Formula & Symmetry & Case & Theory & Remark & Result \\
\hline
RbLuRuH6 & F-43m & - & GGA-PBEsol & - & computed E$_{g}$ 2.07 eV \\
tetragonal TaCu$_{5}$ & P4/mmm & - & WC & - & mean atomic volume 12.6 Å^3/atom \\
tetragonal CaY$_{2}$Pt$_{3}$ & P4/mmm & - & GGA-PBEsol & - & E$_{f}$ -1.07 eV atom⁻¹ \\
C15 TaV$_{2}$ & - & [110] axis strained by -3%, remaining dimensions unchanged & r²SCAN & - & lowest optical-branch frequency at the BZ center (negative for an imaginary mode) 163.6 cm-1 \\
tetragonal K$_{2}$LiScBr$_{6}$ & I4/m & - & r²SCAN & - & static dielectric constant κ 13.3 \\
monoclinic Ag$_{3}$Pd$_{5}$Ni$_{2}$ & Pm & - & EAM (force field) & - & mean atomic volume 14.8 Å^3/atom \\
ZnSnS3 & R-3 & - & r2SCAN+D3(BJ) & - & computed minimum direct band gap 1.817 eV \\
cubic LaPdBi & F$\bar{4}$3m & - & PET-OMAD-S (machine-learned potential) & without LO-TO splitting & maximum zone-center phonon frequency (no LO-TO splitting) 123 cm-1 \\